DFT results

NiIBr, sheet, +2% biaxial strain in its plane; r²SCAN (remark: doubtful); CBM depth below vacuum: 4.38 eV
InSbS₃, 2D sheet; AM05; CBM depth below vacuum: 4.50 eV
MoS2, sheet, +2% biaxial strain in its plane; GGA-PBEsol; CBM depth below vacuum: 4.51 eV
MgSn₂O₃, 2D sheet; GGA-PBE; CBM depth below vacuum: 2.54 eV
ZnBiSbTe₄, 2D sheet; GGA-PBE; CBM depth below vacuum: 4.34 eV
MgMnBr₄, 2D sheet; HSE03; CBM depth below vacuum: 2.99 eV
SnSSe, 2D sheet; revPBE (remark: doubtful); CBM depth below vacuum: 5.72 eV
PbO, 2D sheet; GGA-PBE; CBM depth below vacuum: 2.02 eV
HfZrTiSe₆, 2D sheet; GGA-PBE; CBM depth below vacuum: 5.28 eV
WMoS2Te2, sheet; rev-vdW-DF2; CBM depth below vacuum: 3.87 eV
Bi₂As₂SeTe₅, 2D sheet; DFT-LDA (remark: doubtful); CBM depth below vacuum: 4.44 eV
MoSe₂, 2D sheet; DFT-LDA; CBM depth below vacuum: 3.95 eV